the formation of CdCl(OH)(H2O)2 and SeH2 from HCl and Cd(OH)(SeH)(H2O)2 in aqueous solution (1 molar in pure water, molecules treated as undissociated, explicit solvent omitted) was studied in ωB97M-V/C-PCM//B3LYP-D4 (remark: checked against only a few measurements), where its Gibbs free energy of reaction at 25 °C equals -25.1 kJ mol⁻¹.
Within PBE0-D3(BJ)/SMD//B3LYP-D4, the aqueous reaction Si(OH)2(NHSiH3)(OP(O)(OH)2) + H2O2 → SiH3(NH2) + Si(OH)2(OOH)(OP(O)(OH)2) (1 molar in pure water, molecules treated as undissociated, explicit solvent omitted) (remark: checked against only a few measurements) is found to have a Gibbs free energy of reaction at 25 °C of -7.5 kJ mol⁻¹.
Within DLPNO-CCSD(T)/CBS//B3LYP-D4 plus ωB97M-V/SMD solvation, the formation of CH3COOH and Si(OH)3(OSbH2) from CH3C(O)OOH and Si(OH)3(SbH2) in aqueous solution (1 molar in pure water, molecules treated as undissociated, explicit solvent omitted) (remark: checked against only a few measurements) is found to have a Gibbs free energy of reaction at 25 °C of -444.9 kJ mol⁻¹.
Within ωB97M-V/SMD//B3LYP-D4, the formation of CH3Cl and SiF3(OH) from SiF3(CH2Cl) and H2O in aqueous solution (1 molar in pure water, molecules treated as undissociated, explicit solvent omitted) (remark: checked against only a few measurements) is found to have a Gibbs free energy of reaction at 25 °C of -110.9 kJ mol⁻¹ and a change in electronic energy on reaction of -98.6 kJ mol⁻¹.
Within PBE0-D3(BJ)/SMD//B3LYP-D4, the aqueous reaction CH3COOH + Si(OH)3(OSiF3) → SiF3(OC(O)(CH3)) + Si(OH)4 (undissociated molecules at 1 mol/L in pure water, no explicit solvent) (remark: checked against only a few measurements) is found to have a Gibbs free energy of reaction at 25 °C of 41.7 kJ mol⁻¹.
the reaction in water with HF and Zr(OH)3(OZrF2(OH)) as reactants and ZrF3(OH) and Zr(OH)4 as products (1 molar in pure water, molecules treated as undissociated, explicit solvent omitted) was studied in PBE0-D3(BJ)/SMD//B3LYP-D4 (remark: checked against only a few measurements; the continuum hydrates HF too weakly), where its Gibbs free energy of reaction at 25 °C equals -38.9 kJ mol⁻¹.
Within DLPNO-CCSD(T)/CBS//B3LYP-D4 plus ωB97M-V/SMD solvation, the formation of Ge(OH)3(OOH) and GeH3(NH2) from H2O2 and Ge(OH)3(NHGeH3) in aqueous solution (1 molar in pure water, molecules treated as undissociated, explicit solvent omitted) (remark: checked against only a few measurements) is found to have a Gibbs free energy of reaction at 25 °C of 6.8 kJ mol⁻¹.
the formation of H2SO4 and Si(OH)(SiH3)2(OSiH3) from S(O)2(OH)(OOH) and SiH(SiH3)2(OSiH3) in aqueous solution (1 molar in pure water, molecules treated as undissociated, explicit solvent omitted) was studied in DLPNO-CCSD(T)/CBS//B3LYP-D4 plus ωB97M-V/SMD solvation (remark: checked against only a few measurements), where its Gibbs free energy of reaction at 25 °C equals -461.6 kJ mol⁻¹.
the formation of SiF(ONH2)(SiH3)2 and H2 from SiHF(SiH3)2 and NH2OH in aqueous solution (1 molar in pure water, molecules treated as undissociated, explicit solvent omitted) was studied in LC-ωPBE-D3(BJ)/SMD//B3LYP-D4 (remark: checked against only a few measurements), where its Gibbs free energy of reaction at 25 °C equals -59.7 kJ mol⁻¹.
Within PBE0-D3(BJ)/SMD//B3LYP-D4, the aqueous reaction HF + Sn(OH)(CH3)2(OSn(OH)2(CH3)) → SnF(OH)(CH3)2 + Sn(OH)3(CH3) (undissociated molecules at 1 mol/L in pure water, no explicit solvent) (remark: checked against only a few measurements; the continuum hydrates HF too weakly) is found to have a Gibbs free energy of reaction at 25 °C of -47.9 kJ mol⁻¹.
the aqueous reaction HCl + Hf(OH)3(NH2) → NH3 + HfCl(OH)3 (undissociated molecules at 1 mol/L in pure water, no explicit solvent) was studied in ωB97M-V/C-PCM//B3LYP-D4 (remark: checked against only a few measurements), where its Gibbs free energy of reaction at 25 °C equals -110.7 kJ mol⁻¹.
the formation of H2SO4 and Si(OH)(SiH3)(OSiH3)2 from S(O)2(OH)(OOH) and SiH(SiH3)(OSiH3)2 in aqueous solution (1 molar in pure water, molecules treated as undissociated, explicit solvent omitted) was studied in PBE0-D3(BJ)/SMD//B3LYP-D4 (remark: checked against only a few measurements), where its Gibbs free energy of reaction at 25 °C equals -464.0 kJ mol⁻¹.
Within LC-ωPBE-D3(BJ)/SMD//B3LYP-D4, the formation of H2 and Ge(OH)(GeH3)(SiH3)2 from H2O and GeH(GeH3)(SiH3)2 in aqueous solution (1 molar in pure water, molecules treated as undissociated, explicit solvent omitted) (remark: checked against only a few measurements) is found to have a Gibbs free energy of reaction at 25 °C of 18.3 kJ mol⁻¹.
the formation of Si(NH2)3(OOH) and SiH3(OH) from Si(NH2)3(OSiH3) and H2O2 in aqueous solution (1 molar in pure water, molecules treated as undissociated, explicit solvent omitted) was studied in r²SCAN-D4/SMD//B3LYP-D4 (remark: checked against only a few measurements), where its Gibbs free energy of reaction at 25 °C equals 17.5 kJ mol⁻¹.
Within PBE0-D3(BJ)/SMD//B3LYP-D4, the reaction in water with H2O2 and Ga(NH2)2(NH3)(NHGa(NH2)2(NH3)) as reactants and Ga(NH2)2(NH3)(OOH) and Ga(NH2)3(NH3) as products (1 molar in pure water, molecules treated as undissociated, explicit solvent omitted) (remark: checked against only a few measurements) is found to have a Gibbs free energy of reaction at 25 °C of -12.7 kJ mol⁻¹.
the formation of SiHF(CH3)2 and SiH3(OH) from SiH(CH3)2(OSiH3) and HF in aqueous solution (1 molar in pure water, molecules treated as undissociated, explicit solvent omitted) was studied in ωB97M-V/C-PCM//B3LYP-D4 (remark: checked against only a few measurements), where its Gibbs free energy of reaction at 25 °C equals -30.4 kJ mol⁻¹.